MgSiO3 with an amorphous structure, reaction Mg-O + H2O → Mg-OH + H-O of one molecule with one Mg-O bond, one site picked for a low TS, d(Mg–O) = 1.91 Å, CN(attacked Mg) = 5 O, CN(leaving O) = 1 Si + 2 Mg, angles to the bond at O = 88°, 170°
functional: transition-state theory on r²SCAN+rVV10
remark: not checked against measurements; a learned potential made the glass; other bonds change too; the search is unsure in glasses with a metal; includes the molecule's move from another atom, where it may react more easily; the attacked bond doesn't fully break; no tunnelling or back reaction
log10 of the rate constant in s⁻¹ (once the molecule is beside the bond, 400 °C): 9.0
log10 of the rate constant in s⁻¹ (once the molecule is beside the bond, 900 °C): 10.8

clean W(110) surface, bis(diethylamino)silane adsorbed on a full inhibitor layer of (dimethylamino)trimethylsilane (bound by SiMe3(NMe2) → SiC5H14N* + ½ H2; 2.0 per nm²), less one molecule per cell,, 10 Pa gas pressure, 1.48 nm² cell
functional: transition-state theory on r²SCAN+rVV10
remark: not checked against measurements; with estimated vibrations
log10 of the equilibrium fractional coverage by the intact molecule, ignoring reactions (250 °C): 0.0

NbOI2-type NbOCl2 monolayer, ε_biaxial = +1%, optimised from a polar initial guess
functional: DFT-PBEsol
remark: not checked against measurements
valence band maximum relative to the vacuum above: -5.932 eV
conduction band minimum relative to the vacuum above: -5.064 eV

manganese at a Σ7 (321)[-111] symmetrical tilt grain boundary in face-centered cubic iridium, taking the place of iridium atoms, 3.62 solute atoms per square nanometre
functional: DFT-r2SCAN
shortest Mn-Ir distance: 2.71 Å
Bader charge of the Mn solute: 1.00 e
expansion normal to the boundary, relative to the clean one: -0.02 Å
magnetic moment of the Mn solute: 3.53 μB